According to LDA, BaAuAgSnGe (C2) (remark: doubtful: it includes the strain energy of another functional's geometry) has a mixing enthalpy with respect to I-4m2 BaAuAgGe2 and I-4m2 BaAuAgSn2 of 6.370 meV/atom.

At the PET-OMat-S (machine-learned potential) level, Ba2Au2Ag2Sn3Ge (C2) (remark: doubtful: the cell and its end members may not have kept one structure) shows a mixing enthalpy with respect to I-4m2 BaAuAgGe2 and I-4m2 BaAuAgSn2 of -5.348 meV/atom.